Simulation summary

Ba2CaIn3Sn4 (P-4m2, #115), 119Sn Mössbauer spectrum by DFT (r2SCAN) -> ⟨δ⟩ relative to CaSnO3 or SnO2 2.35 mm/s
SrMg3Sn2 (C2/m, #12), 119Sn Mössbauer spectrum by DFT (r2SCAN) -> ⟨δ⟩ relative to CaSnO3 or SnO2 1.94 mm/s
Mg3Pd2Sn3 (Cmcm, #63), 119Sn Mössbauer spectrum by DFT (r2SCAN) -> ⟨δ⟩ relative to CaSnO3 or SnO2 1.95 mm/s
Y3Ni2Sn4 (C2/m, #12), 119Sn Mössbauer spectrum by DFT (r2SCAN) -> ⟨δ⟩ relative to CaSnO3 or SnO2 1.84 mm/s
tin tungstate (SnWO4) (Cmmm, #65), 119Sn Mössbauer spectrum by DFT (r2SCAN) -> ⟨δ⟩ relative to CaSnO3 or SnO2 0.30 mm/s
MgMn4Sn6 (I-42m, #121), 119Sn Mössbauer spectrum by DFT (r2SCAN) -> ⟨δ⟩ relative to CaSnO3 or SnO2 2.23 mm/s
Ba2RhIrSn4 (Amm2, #38), 119Sn Mössbauer spectrum by DFT (r2SCAN) -> ⟨δ⟩ relative to CaSnO3 or SnO2 1.92 mm/s
Na2SrSn4 (C2/c, #15), 119Sn Mössbauer spectrum by DFT (r2SCAN) -> ⟨δ⟩ relative to CaSnO3 or SnO2 2.32 mm/s
Ti4NbNi5Sn5 (R3m, #160), 119Sn Mössbauer spectrum by DFT (r2SCAN) -> ⟨δ⟩ relative to CaSnO3 or SnO2 1.49 mm/s
CsRbMgSn (Amm2, #38), 119Sn Mössbauer spectrum by DFT (r2SCAN) -> ⟨δ⟩ relative to CaSnO3 or SnO2 2.08 mm/s
NiPt2Sn8 (P-1, #2), 119Sn Mössbauer spectrum by DFT (r2SCAN) -> ⟨δ⟩ relative to CaSnO3 or SnO2 2.34 mm/s
SrAuSn3 (Cmmm, #65), 119Sn Mössbauer spectrum by DFT (r2SCAN) -> ⟨δ⟩ relative to CaSnO3 or SnO2 2.14 mm/s
Ti12PtSn3 (Pmmm, #47), 119Sn Mössbauer spectrum by DFT (r2SCAN) -> ⟨δ⟩ relative to CaSnO3 or SnO2 1.52 mm/s
Ba2PdGa3Sn4 (P-4m2, #115), 119Sn Mössbauer spectrum by DFT (r2SCAN) -> ⟨δ⟩ relative to CaSnO3 or SnO2 2.18 mm/s
BaIn2Sn6 (Immm, #71), 119Sn Mössbauer spectrum by DFT (r2SCAN) -> ⟨δ⟩ relative to CaSnO3 or SnO2 2.55 mm/s
Ca4CoSn8 (Pmm2, #25), 119Sn Mössbauer spectrum by DFT (r2SCAN) -> ⟨δ⟩ relative to CaSnO3 or SnO2 2.26 mm/s